A surface Al atom (bonded to 3 O, and to N of the adsorbate; 0.3 Å above the adsorbate-free surface's top heavy atom; one of 3 alike) beside intact adsorbed W(NtBu)2(NMe2)2 on pristine α-Al2O3(0001) (coverage 0.73 per nm²) was studied in r2SCAN ΔSCF on r2SCAN+rVV10 geometries (remark: its lab check passed, but had no case like this), where its Al 2p3/2 core-level shift with respect to the substrate line equals -0.51 eV, its Al 2p3/2 core-level shift excluding final-state screening, relative to the same line of the substrate equals -0.59 eV and its final-state contribution to the Al 2p3/2 core-level shift relative to the substrate peak equals 0.08 eV.